Calculated properties

the aqueous cleavage of the Si-N bond of Si(NHSiH3)3-NH2 (a cluster model of silicon nitride) by H3PO4, 3 further explicit waters, etchant at 1 mol/L, associative path; ωB97M-V/SMD//B3LYP-D4 (remark: this method missed its lab check; ωB97M-V's Si-N barriers are far below those from measured etch rates); activation free energy at 25 °C (largest rise from the reactants or any earlier minimum): 23.8 kJ/mol; log10 of the pseudo-first-order Eyring rate constant per bond in s⁻¹ at 25 °C and 1 mol/L etchant: 8.6